Calculated properties

C on O's site next to Mg on Hf's site in HfO2 (space group Pca21) (charge +1, at a 3-fold site of O, C1 symmetry, local vibrational mode: the highest of 2) was studied in r²SCAN (remark: its lab check passed, but had no case like this), where its isotope shift of the harmonic wavenumber (¹³C in place of ¹²C at the defect's C) equals -29.1 cm-1 and its isotope shift of the harmonic wavenumber (¹⁸O in place of ¹⁶O at an O 1.40 Å from the defect's C) equals -12.8 cm-1.
A vacancy of N next to interstitial H in wurtzite AlN (space group P63mc) (charge -1, C1 but nearly Cs symmetry, local vibrational mode: the highest of 3) was studied in r²SCAN, where its isotope shift of the harmonic wavenumber (D in place of the defect's H) equals -617.7 cm-1 and its harmonic H/D wavenumber ratio (D in place of the defect's H) equals 1.402.
Within r²SCAN, P_In-Mg_In in ZB indium phosphide (charge 0, C1 symmetry, local vibrational mode: the 6th highest of 12 found about its light atoms, mostly of atoms other than the defect's P and Mg, in a phonon gap) (remark: its lab check passed, but had no case like this; further local modes may be missing) is found to have an isotope shift of the harmonic wavenumber (²⁶Mg in place of ²⁴Mg at the defect's Mg) of -0.4 cm-1.
N_i-Sc_Ga in hexagonal gallium nitride (charge -1, C1 symmetry, local vibrational mode: the 4th highest of 5, in a phonon gap) was studied in r²SCAN (remark: its lab check passed, but had no case like this; the structure may be metastable in r2SCAN), where its isotope shift of the harmonic wavenumber (¹⁵N in place of ¹⁴N at the defect's N) equals -4.6 cm-1.
Within r²SCAN, Cu_Ga-B_Ga in zinc-blende gallium arsenide (space group #216) (charge -1, Cs symmetry, local vibrational mode: the 2nd highest of 3) (remark: a nearby empty level may soften the modes too much) is found to have an isotope shift of the harmonic wavenumber (¹⁰B in place of ¹¹B at the defect's B) of 21.9 cm-1.
V_S-C_S in tungstenite (tungsten disulfide) (space group #194) (2H polytype, at the measured lattice, charge -1, Cs but nearly C3v symmetry, local vibrational mode: the 3rd highest of 3) was studied in r²SCAN, where its isotope shift of the harmonic wavenumber (¹³C in place of ¹²C at the defect's C) equals -18.7 cm-1.
Within r²SCAN, Si on Y's site next to Si on Y's site in cubic Y2O3 (space group Ia-3) (charge +2, C1 symmetry, local vibrational mode: the 6th highest of 8, mainly a stretch of O-Si) (remark: its lab check passed, but had no case like this) is found to have an isotope shift of the harmonic wavenumber (³⁰Si in place of ²⁸Si at both of the defect's Si) of -7.4 cm-1.